crystal  symmetry  case  theory  remark  result  expt.
monoclinic NaLiPd6  C2/m  ε_biax = +1% in the (001) plane  PBEsol  -  volume 15 Å³/atom  -
tetragonal Pb2SnTiO6  P4mm  -  MACE-MPA-0 (machine-learned potential)  -  heat of formation -2.0 eV per atom  -
tetragonal GeAs2Te4  I-4m2  P = 2 GPa  PBEsol  doubtful  density of states within about 0.2 eV of the Fermi energy 0.356 states/eV per atom  -
monoclinic TiSn3S8  Pm  -  PBE+D3(BJ)  -  heat of formation -0.7 eV per atom  -
Sr2TiNbO6  P4/mmm  -  optB88-vdW  -  density of states within about 0.2 eV of the Fermi energy 0.208 states/eV per atom  -
2H-calcium digermanide  -  ε_biax = +3% in the (0001) plane  PBEsol  -  volume 24 Å³/atom  -
trigonal MgCd4ZnS6  P3m1  -  PBEsol  -  incompressibility 63 GPa  -
rhombohedral Ta2NbN3  R32  ε_biax = -0.8% in the (10-10) plane  PBEsol  -  elastic strain energy 3.530 meV/atom; mean in-plane normal stress in the tension-positive convention -6.626 GPa  -
monoclinic FeNbS4  Pm  -  LDA  doubtful: it includes the strain energy of another functional's geometry  heat of formation -0.9 eV per atom  -
orthorhombic LiCaAlAs2  Pmmm  -  PBE  -  a-axis length 3.974 Å; lattice constant b 5.099 Å; lattice parameter c 6.642 Å; D_calc 2.762 g/cm3; mean nearest-neighbor separation 2.678 Å  -
orthorhombic Ga3AlP3Sb  Pmm2  -  r2SCAN  -  directionally averaged hole effective mass (harmonic mean) 0.220 m0  -
monoclinic FeCo2Pt  Cm  uniaxial [001] strain of +1.5%, laterally clamped  EAM (force field)  -  elastic strain energy 2.375 meV/atom; uniaxial tensile stress (negative in compression) 4.245 GPa  -
monoclinic Ti4VCrC4  C2/m  ε_biax = -3.6% in the (001) plane  r2SCAN  -  density of states within about 0.2 eV of the Fermi energy 0.466 states/eV per atom  -
tetragonal WTeO6  P4mm  -  PET-OMAD-S (machine-learned potential)  -  volume 14 Å³/atom  -
rhombohedral CuSnTeSe  R3m  -  PET-OMat-S (machine-learned potential)  -  lowest q = 0 optical phonon frequency ν_opt (minus sign if imaginary) 66.97 cm⁻¹  -
trigonal In2CO  P3m1  -  LAK  -  computed band gap 0.0 eV  -
Sc4IrCuAl2  R-3m  +0.5% biaxial strain in the (0001) plane  PBEsol  -  density of states within about 0.2 eV of the Fermi energy 0.611 states/eV per atom  -
y-YPS  -  uniaxial [100] strain of -1%  PBEsol  -  longest center-to-vertex distance in the O coordination polyhedron 1.689 Å; average strain perpendicular to the loading direction 0.312 %  -
monoclinic Sr2RuSnO6  C2/m  +3% [010]/[001] shear strain  SevenNet-l3i5 (machine-learned potential)  -  elastic strain energy 1.353 meV/atom; shearing stress (τ) 1.117 GPa  -
BaSrF2Cl2  Imma  +1% uniaxial strain along [010]  PBEsol  -  computed band gap 5.5 eV  -
fcc wolfram  -  -  LDA  -  D_calc 19.36 g/cm3; mean nearest-neighbor separation 2.815 Å; a-axis length 3.981 Å; average W-site bond length (12 nearest neighbors) 2.815 Å  W (bcc, Im-3m): density = 19.26 g/cm³ (293 K); W (γ (fcc, A1), Fm-3m): a = 4.13 Å (film, 298 K)
monoclinic Zn2SeTe  Pm  -  r2SCAN  -  a-axis length 7.205 Å; lattice constant b 4.172 Å; lattice parameter c 10.19 Å; D_calc 5.485 g/cm3; mean nearest-neighbor separation 2.504 Å; β (conventional cell) 90.20 deg  -
Sn3Ge3Si4  Imm2  -0.75% biaxial strain in the (001) plane  GFN1-xTB (tight binding)  -  volume 25 Å³/atom  -
cubic Li2AgBi  Pm-3m  -  SCAN  doubtful: it includes the strain energy of another functional's geometry  heat of formation -0.3 eV per atom  -
InGaAlP3  Imm2  -  LDA  -  directionally averaged hole effective mass (harmonic mean) 0.223 m0  -
ZnSiN2  P3m1  +1.6% uniaxial strain along [1-100]  PET-OMAD-S (machine-learned potential)  -  lowest q = 0 optical phonon frequency ν_opt (minus sign if imaginary) 153.4 cm⁻¹  -
tetragonal Ca2In3As3  P4mm  uniaxial [110] strain of +1%  PBEsol  -  average strain perpendicular to the loading direction -0.298 %  -
beta-stannous sulfide  -  -  rev-vdW-DF2  -  computed band gap 0.3 eV  SnS (Pnma): band gap = 1.09 eV
tetragonal Rb2KNi3F9  P4/mmm  -  PBE+U  -  net magnetic moment μ 0.1 μ_B/atom  -
BP  Fm-3m  -  WC  -  density of states within about 0.2 eV of the Fermi energy 0.375 states/eV per atom; ⟨vF⟩ 10.94 10⁵ m/s; total energy per atom referenced to the zinc-blende (B3) structure 1013 meV/atom  -
monoclinic InGa2Sb2As  Cm  -  r2SCAN  -  D_calc 5.527 g/cm3; mean nearest-neighbor separation 2.569 Å; a-axis length 14.35 Å; lattice constant b 4.319 Å; lattice parameter c 6.126 Å; β (conventional cell) 115.0 deg  -
Al2AsSb  P3m1  -1% uniaxial strain along [0001]  PBE+D3(BJ)  -  volume 26 Å³/atom  -